Zr(NEtMe)4 adsorbed on hydroxylated hexagonal La2O3(0001), with 10.0 OH per nm², coverage 0.83 per nm², intact | r2SCAN+rVV10 (remark: one of several forms of this termination; the surface is metastable, as it has a lower form; a bond of the surface opens) | d_min(N_ads-La_surf): 2.76 angstrom | d_min(Zr_ads-O_surf): 2.27 angstrom | min. d(H···N), H-bond with surface O-H as the donor: 1.70 angstrom | largest adsorption-induced change in Zr-N bond length: 0.261 angstrom | largest Δd(C-C) on adsorption: 0.015 angstrom | largest adsorption-induced change in C-N bond length: 0.013 angstrom